Compound & Case & Theory & Remark & log10 of the net turnover frequency in s⁻¹ at 150 °C, neglecting competing reactions & log10 of the net turnover frequency in s⁻¹ at 250 °C, neglecting competing reactions & log10 of the net turnover frequency in s⁻¹ at 350 °C, neglecting competing reactions & log10 of the net turnover frequency in s⁻¹ at 450 °C, neglecting competing reactions \\
\hline
(110) face of silicon in which every outermost atom carries one hydrogen atom & reaction Si-H* + SiMe3(NMe2) → Si-NMe2* + SiHMe3 (SiMe3(NMe2) = (dimethylamino)trimethylsilane), 1.25 nm² cell, gas at 10 Pa & transition-state theory on optB88-vdW//r2SCAN+rVV10 & r2SCAN+rVV10 missed its lab check on sticking probabilities; with estimated vibrations & -24.7 & -20.5 & -17.6 & -15.5 \\